Simulation summary

formula, system, method, nearest-neighbor Mn-Si distance (shortest) [Å], nearest-neighbor Mn-Ni distance (shortest) [Å], Bader charge qB of the Mn impurity [e], additional expansion perpendicular to the boundary plane vs. the clean boundary [Å]
MnP-type NiSi (110) twin boundary with Mn in place of Ni, 2.94 at/nm² of solute, DFT-r2SCAN, 2.31, 2.58, 0.25, 0.03